Simulation summary

1. Al2PSb in P3m1, (11-20) surface, 12.3 Å film: LAK ionization potential (IP) 5.0 eV
2. rock-salt ScN in Fm-3m, (1 1 0) surface, 6.3 Å film: LDA ionization potential (IP) 3.8 eV
3. cubic CsO4Cl in F-43m, (001) surface, 16.2 Å film: PBE0@PBE ionization potential (IP) 8.8 eV
4. monoclinic BiSbSe2Te in C2/m, atomically thin sheet, 1 layer: vdW-DF-cx ionization potential (IP) 5.7 eV